{"formula": "MoWNbS6", "sg": "#8", "xc": "PBEsol", "DOS within ~0.2 eV of E_F [states/eV per atom]": 0.331}